[r²SCAN] 4H-SiC [P63mc], Cl on C's site next to interstitial F, on the quasi-cubic site of C, net spin 0 μB at charge +2 and 1 μB at charge +1 (remark: such values missed their lab check): emission width at 0 K (electron capture at charge +2) = 0.28 eV, emission width at 0 K (hole capture at charge +1) = 0.44 eV
[ωB97M-V//r2SCAN+rVV10 with a CCSD(T) cluster correction] hydrogen-covered germanium (110) surface, reaction GeH3SiH3(g) + H* → SiH3* + GeH4(g) (exchange with a surface group; the two bonds swap partners) at a surface Ge atom, A = 1.36 nm² per surface cell (remark: not checked against measurements): adsorption energy before reaction (negative if bound) = -0.28 eV, reaction energy (from the separated reactants to the separated products) = -0.27 eV, reaction energy (from the separated reactants to the adsorbed products, before desorption) = -0.47 eV, desorption energy of the gaseous product = 0.20 eV
[r2SCAN ΔSCF on r2SCAN+rVV10 geometries] Si(100)(2×1) with 0.5 ML NH2 and 0.5 ML H paired on each dimer, with NH2 confined to one side of the row, F atom (bonded to Si of the surface; one of 2 alike) of reacted XeF2 (split into Xe (with no bond to the surface) and 2 × F (on Si)), coverage = 0.85/nm2 (remark: its lab check passed, but had no case like this; other products may be lower): core-level F 1s binding energy (from the vacuum level of the adsorbate-free surface, calibrated to one measured line) = 689.89 eV
[LAK on r2SCAN geometries] amorphous In-Zn oxide (In:Zn = 1:2), H atom (neighbours Zn at 1.68 Å (which has 3 O), In at 1.96 Å (4 O); nearest O at 2.87 and 2.93 Å) at an O vacancy holding one H (charge +1; as H on metal; the missing O was bonded to 2 In and 2 Zn; nearest metals Zn at 1.9 Å, In at 2.3 Å, Zn at 2.6 Å, In at 2.7 Å and Zn at 3.1 Å) (remark: such values missed their lab check, which had only other elements; a learned potential made the glass): quadrupole coupling C_Q of ²H = 0.041 MHz, field-gradient asymmetry η = 0.79
[HSE06 on r2SCAN geometries] interstitial W in amorphous LaAlO3, in charge state +4, mean value across supercells (remark: not checked against measurements; a learned potential made the glass; a lower path may be missing): barrier to migrate 10 Å from its lowest site = 3.54 eV
[r2SCAN+rVV10] a-GeS2, one H2O molecule, static geometry at the minimum-energy site of one simulation cell, centre 2.49 Å from the closest atom of the guest-free glass, closest contact O···Ge = 1.94 Å (remark: a learned potential made the glass): Bader charge of the molecule = 0.01 e, longest bond length in the molecule = 1.027 Å, largest displacement of an atom of the glass = 0.49 Å, strain energy of the glass = 0.33 eV
[r2SCAN ΔSCF] non-crystalline In–Ga–Zn oxide with [In]:[Ga]:[Zn] = 5:1:6, O atom (neighbours Zn at 1.87 Å (which has 4 O), In at 2.04 Å (5 O), In at 2.16 Å (6 O); 2.88 Å from the defect) at an O vacancy holding one H (charge -1; as H on metal; the missing O was bonded to 3 In and 1 Ga; nearest metals In at 2.2 Å, In at 2.6 Å, Ga at 2.7 Å, In at 2.8 Å and In at 3.3 Å) (remark: not checked against measurements; a learned potential made the glass; it may ionize in a larger cell; metals trap two of the electrons, and in HSE06 such forms are almost never as stable as charge +1; without the cell's charged background, about 0.2 eV higher per unit of positive charge): core-level O 1s binding-energy shift (relative to its element's mean in the defect-free film) = -1.09 eV
[PBEsol ΔSCF on r2SCAN+rVV10 geometries] bare Ru(0001), Mo atom (bonded to 8 C, and to 4 Ru of the surface) of intact adsorbed Mo(C6H6)2, coverage 0.99 per nm² (remark: not checked against measurements; partly dissociated, with a bond stretched by over 18%; at best metastable, as a reacted form is lower; less sure for a transition metal in a compound): core-level Mo 3d5/2 binding-energy shift (relative to Mo bonded to 12 C in gaseous Mo(C6H6)2, after adding the adsorbate-free surface's work function) = 0.56 eV
[harmonic transition-state theory on rev-vdW-DF2] transfer of one Cl atom from adsorbed cyclo[CH(SiCl3)CHCHCHCH] to the surface, giving cyclo[CH(SiCl2)CHCHCHCH]*, on the silicon-terminated (110) facet of Mo5Si3 (remark: this method missed its lab check on barriers): log10 of the forward rate constant in s⁻¹ (200 °C) = 2.8, log10 of the forward rate constant in s⁻¹ (300 °C) = 4.6, log10 of the forward rate constant in s⁻¹ (400 °C) = 5.8, log10 of the backward rate constant in s⁻¹ (300 °C, per site at unit coverages) = -6.4, log10 of the reaction probability per collision from the gas (300 °C) = -0.5
[HSE06] HfO2 [Pca21], Sc on Hf's site next to Ta on Hf's site, charge +1, spin 1/2, about C1 symmetry, nucleus: O with 2 Hf at 2.02 to 2.12 Å and 1 Sc at 2.14 Å, 2.67 Å from the atom with the most spin (remark: the electron may be partly the host's own): isotropic ¹⁷O hyperfine coupling a = -6.44 MHz, axial ¹⁷O hyperfine coupling b (A∥ = a + 2b) = -7.48 MHz, net spin on the atom (in its Voronoi cell) = 0.042 electrons, net s spin on the atom (in its PAW sphere) = 0.001 electrons, net p spin on the atom (in its PAW sphere) = 0.038 electrons
[r²SCAN] wurtzite ZnO [P63mc], Bi on Zn's site, net spin 1 μB at charge +2 and 0 μB at charge +1 (remark: one charge would lose its carrier to a band; from an extrapolated curve; such barriers missed their lab check, and real ones can be far lower): classical capture barrier from the configuration-coordinate curves (electron capture at charge +2) = 0.51 eV, Marcus capture barrier (electron capture at charge +2) = 0.63 eV, Marcus capture barrier (hole capture at charge +1) = 0.40 eV
[r2SCAN+rVV10] In-Gd co-doped wurtzite AlN with 16.7% In and 16.7% Gd on the cation sites, zero pressure, single Al32In8Gd8N48 SQS realization, uniform (no nucleation or domain walls) switching through the layered hexagonal structure: mean travel of the anions relative to the cations = 1.212 Å, effective charge of an anion over its travel = -2.97 e